low-density amorphous InGaZnO4 (5.24 g/cm³), O atom (bonded to 3 In at 2.06 to 2.13 Å), defect-free, melt-quenched sample 3; HSE06 on r²SCAN geometries (remark: such values missed their lab check; a learned potential made the glass; the sign means little, as η is near 1); ¹⁷O quadrupole coupling constant (C_Q): 5.24 MHz
amorphous oxide with a metal composition of In:Ga:Zn = 1:2:1, O atom (bonded to 2 In, 1 Ga and 1 Zn at 1.90 to 2.20 Å), defect-free, melt-quenched sample 4; HSE06 on r²SCAN geometries (remark: such values missed their lab check; a learned potential made the glass); ¹⁷O quadrupole coupling constant (C_Q): -1.49 MHz
amorphous oxide with a metal composition of In:Ga:Zn = 2:1:1, O atom (bonded to 2 In and 2 Ga; to 3 In and 1 Ga without the defect; 3.23 Å from the defect) at interstitial H (charge -1; as a hydroxyl; nearest metals Ga at 2.4 Å, Zn at 2.6 Å, Ga at 2.6 Å, Ga at 2.6 Å and In at 2.9 Å); HSE06 on r²SCAN geometries (remark: such values missed their lab check; a learned potential made the glass; the structure isn't a minimum in HSE06; metals trap two of the electrons, and in HSE06 such forms are almost never as stable as charge +1; includes a lasting rearrangement of the glass); ¹⁷O quadrupole coupling constant (C_Q): -3.15 MHz
amorphous oxide with a metal composition of In:Ga:Zn = 5:1:6, O atom (bonded to 2 In and 2 Zn; 3.66 Å from the defect) at an O vacancy holding one H (charge +1; as H on metal; the missing O was bonded to 2 In and 2 Zn; nearest metals Zn at 2.0 Å, In at 2.3 Å, Zn at 2.4 Å, In at 2.5 Å and Zn at 2.9 Å); LAK on r²SCAN geometries (remark: such values missed their lab check; a learned potential made the glass); ¹⁷O quadrupole coupling constant (C_Q): 1.52 MHz
indium zinc oxide (amorphous, 1 In per 5 Zn), O atom (bonded to 1 In and 3 Zn at 1.94 to 2.20 Å), defect-free, melt-quenched sample 1; r2SCAN (remark: such values missed their lab check; a learned potential made the glass); ¹⁷O quadrupole coupling constant (C_Q): -2.64 MHz; electric-field-gradient (EFG) asymmetry η: 0.71
indium gallium oxide (amorphous, 1 In per 1 Ga), O atom (bonded to 2 In and 1 Ga; 3.35 Å from the defect) at interstitial H (charge +1; as a hydroxyl; nearest metals In at 2.6 Å, In at 2.7 Å, Ga at 2.8 Å, In at 2.8 Å and Ga at 2.9 Å); HSE06 on r²SCAN geometries (remark: such values missed their lab check; a learned potential made the glass); ¹⁷O quadrupole coupling constant (C_Q): 5.21 MHz
indium gallium oxide (amorphous, 2 In per 1 Ga), O atom (bonded to 3 In; 2.26 Å from the defect) at an O vacancy (charge +2; the missing O was bonded to 3 In and 1 Ga; nearest metals Ga at 2.1 Å, In at 2.2 Å, In at 2.6 Å, In at 2.6 Å and Ga at 3.3 Å); LAK on r²SCAN geometries (remark: such values missed their lab check; a learned potential made the glass); ¹⁷O quadrupole coupling constant (C_Q): 5.50 MHz
amorphous oxide with a metal composition of In:Ga:Zn = 3:1:1, O atom (bonded to 4 In; 3.28 Å from the defect) at an O vacancy holding one H (charge -1; as H on metal; the missing O was bonded to 3 In; nearest metals In at 1.8 Å, In at 2.0 Å, In at 2.5 Å, Zn at 2.6 Å and In at 3.6 Å); HSE06 on r²SCAN geometries (remark: such values missed their lab check; a learned potential made the glass; metals trap two of the electrons, and in HSE06 such forms are almost never as stable as charge +1); ¹⁷O quadrupole coupling constant (C_Q): -2.03 MHz
amorphous In-Ga-Zn oxide (In:Ga:Zn = 1:3:6), O atom (bonded to 2 Ga and 2 Zn; 3.27 Å from the defect) at an O vacancy holding one H (charge +1; as H on metal; the missing O was bonded to 1 Ga and 2 Zn; nearest metals Ga at 1.8 Å, Zn at 1.9 Å, Zn at 2.3 Å, Zn at 2.6 Å and Ga at 3.3 Å); HSE06 on r²SCAN geometries (remark: such values missed their lab check; a learned potential made the glass); ¹⁷O quadrupole coupling constant (C_Q): 3.13 MHz
amorphous oxide with a metal composition of In:Ga:Zn = 1:1:4, O atom (bonded to 1 Ga and 3 Zn; 3.66 Å from the defect) at an O vacancy (charge +2; the missing O was bonded to 1 In, 1 Ga and 2 Zn; nearest metals Ga at 2.0 Å, Zn at 2.1 Å, Zn at 2.6 Å, In at 2.7 Å and Zn at 3.2 Å); r2SCAN (remark: such values missed their lab check; a learned potential made the glass; includes a lasting rearrangement of the glass); ¹⁷O quadrupole coupling constant (C_Q): 2.06 MHz; electric-field-gradient (EFG) asymmetry η: 0.80
amorphous oxide with a metal composition of In:Ga:Zn = 5:1:3, O atom (bonded to 2 In and 1 Zn; 2.81 Å from the defect) at interstitial H (charge +1; as a hydroxyl; nearest metals Zn at 2.4 Å, In at 2.7 Å, In at 2.9 Å, In at 2.9 Å and In at 2.9 Å); r2SCAN (remark: such values missed their lab check; a learned potential made the glass; includes a lasting rearrangement of the glass); ¹⁷O quadrupole coupling constant (C_Q): 3.58 MHz; electric-field-gradient (EFG) asymmetry η: 0.73
amorphous oxide with a metal composition of In:Ga:Zn = 2:1:2, O atom (bonded to 1 In and 3 Zn; 3.17 Å from the defect) at an O vacancy holding one H (charge -1; as H on metal; the missing O was bonded to 2 In and 2 Zn; nearest metals Zn at 2.0 Å, In at 2.1 Å, In at 2.3 Å, Zn at 2.4 Å and Ga at 2.7 Å); r2SCAN (remark: such values missed their lab check; a learned potential made the glass; it may ionize in a larger cell; metals trap two of the electrons, and in HSE06 such forms are almost never as stable as charge +1); ¹⁷O quadrupole coupling constant (C_Q): 1.47 MHz; electric-field-gradient (EFG) asymmetry η: 0.50
amorphous In-Ga-Zn oxide (In:Ga:Zn = 2:3:1), O atom (bonded to 1 In and 2 Ga; 2.62 Å from the defect) at interstitial H (charge -1; as H on metal; nearest metals Ga at 1.6 Å, Zn at 1.7 Å, Ga at 2.5 Å, Ga at 3.0 Å and In at 3.0 Å); LAK on r²SCAN geometries (remark: such values missed their lab check; a learned potential made the glass; usually not the lowest form at this charge; includes a lasting rearrangement of the glass); ¹⁷O quadrupole coupling constant (C_Q): 3.35 MHz
amorphous In-Ga-Zn oxide (In:Ga:Zn = 2:2:1), O atom (bonded to 2 In and 1 Ga; to 3 In and 1 Ga without the defect; 3.47 Å from the defect) at interstitial H (charge +1; as a hydroxyl; nearest metals In at 2.6 Å, In at 2.8 Å, In at 2.9 Å, In at 3.0 Å and Ga at 3.1 Å); LAK on r²SCAN geometries (remark: such values missed their lab check; a learned potential made the glass); ¹⁷O quadrupole coupling constant (C_Q): 4.45 MHz
amorphous oxide with a metal composition of In:Ga:Zn = 4:1:1, O atom (bonded to 2 In and 1 Ga; 3.09 Å from the defect) at an O vacancy holding two H (charge +2; as one H on metal and a hydroxyl; the missing O was bonded to 2 In, 1 Ga and 1 Zn; nearest metals In at 1.6 Å, Ga at 2.4 Å, In at 2.5 Å, Zn at 2.8 Å and In at 3.7 Å); LAK on r²SCAN geometries (remark: such values missed their lab check; a learned potential made the glass); ¹⁷O quadrupole coupling constant (C_Q): 4.74 MHz
indium gallium oxide (amorphous, 3 In per 1 Ga), O atom (bonded to 2 In and 1 Ga at 1.87 to 2.12 Å) (the lower in coupling of 2 such), defect-free, melt-quenched sample 1; r2SCAN (remark: such values missed their lab check; a learned potential made the glass); ¹⁷O quadrupole coupling constant (C_Q): 3.83 MHz; electric-field-gradient (EFG) asymmetry η: 0.58
amorphous In-Ga-Zn oxide (In:Ga:Zn = 1:1:2), O atom (bonded to 1 In, 1 Ga and 1 Zn; 2.73 Å from the defect) at interstitial H (charge +1; as a hydroxyl; nearest metals Zn at 2.2 Å, Zn at 2.5 Å, In at 2.6 Å, In at 2.8 Å and In at 2.8 Å); HSE06 on r²SCAN geometries (remark: such values missed their lab check; a learned potential made the glass); ¹⁷O quadrupole coupling constant (C_Q): 4.41 MHz
amorphous oxide with a metal composition of In:Ga:Zn = 3:1:2, O atom (bonded to 1 In and 2 Zn at 1.87 to 2.07 Å), defect-free, melt-quenched sample 5; LAK on r²SCAN geometries (remark: such values missed their lab check; a learned potential made the glass); ¹⁷O quadrupole coupling constant (C_Q): 4.48 MHz
amorphous oxide with a metal composition of In:Ga:Zn = 1:3:2, O atom (bonded to 2 Ga and 1 Zn at 1.82 to 2.00 Å) (the higher in coupling of 2 such), defect-free, melt-quenched sample 7; r2SCAN (remark: such values missed their lab check; a learned potential made the glass); ¹⁷O quadrupole coupling constant (C_Q): 5.66 MHz; electric-field-gradient (EFG) asymmetry η: 0.39
amorphous oxide with a metal composition of In:Ga:Zn = 3:2:1, O atom (bonded to 3 In and 1 Ga; 3.69 Å from the defect) at interstitial H (charge -1; as H on metal; nearest metals In at 1.9 Å, In at 1.9 Å, Zn at 2.7 Å, In at 3.2 Å and In at 3.3 Å); r2SCAN (remark: such values missed their lab check; a learned potential made the glass; usually not the lowest form at this charge); ¹⁷O quadrupole coupling constant (C_Q): 2.11 MHz; electric-field-gradient (EFG) asymmetry η: 0.49
amorphous Ga-Zn oxide (Ga:Zn = 5:1), O atom (bonded to 3 Ga; to 4 Ga without the defect; 2.48 Å from the defect) at interstitial H (charge -1; as a hydroxyl; nearest metals Ga at 2.5 Å, Ga at 2.6 Å, Ga at 2.6 Å, Ga at 2.7 Å and Ga at 2.8 Å); HSE06 on r²SCAN geometries (remark: such values missed their lab check; a learned potential made the glass; metals trap two of the electrons, and in HSE06 such forms are almost never as stable as charge +1); ¹⁷O quadrupole coupling constant (C_Q): 5.21 MHz
indium zinc oxide (amorphous, 1 In per 3 Zn), O atom (bonded to 2 In and 2 Zn; 2.85 Å from the defect) at interstitial H (charge -1; as H on metal; nearest metals Zn at 1.6 Å, Zn at 1.9 Å, In at 2.9 Å, Zn at 3.0 Å and Zn at 3.0 Å); LAK on r²SCAN geometries (remark: such values missed their lab check; a learned potential made the glass; usually not the lowest form at this charge; the sign means little, as η is near 1); ¹⁷O quadrupole coupling constant (C_Q): -1.77 MHz
amorphous In-Ga-Zn oxide (In:Ga:Zn = 4:2:3), O atom (bonded to 2 In and 1 Ga; 2.63 Å from the defect) at interstitial H (charge -1; as H on metal; nearest metals In at 1.8 Å, In at 2.0 Å, Ga at 2.1 Å, In at 2.6 Å and In at 3.5 Å); LAK on r²SCAN geometries (remark: such values missed their lab check; a learned potential made the glass; usually not the lowest form at this charge); ¹⁷O quadrupole coupling constant (C_Q): 5.10 MHz
gallium zinc oxide (amorphous, 2 Ga per 1 Zn), O atom (bonded to 2 Ga and 1 Zn; 3.04 Å from the defect) at an O vacancy holding one H (charge -1; as H on metal; the missing O was bonded to 3 Ga; nearest metals Ga at 1.8 Å, Ga at 2.4 Å, Ga at 2.5 Å, Ga at 2.6 Å and Zn at 3.0 Å); LAK on r²SCAN geometries (remark: such values missed their lab check; a learned potential made the glass; metals trap two of the electrons, and in HSE06 such forms are almost never as stable as charge +1); ¹⁷O quadrupole coupling constant (C_Q): 5.76 MHz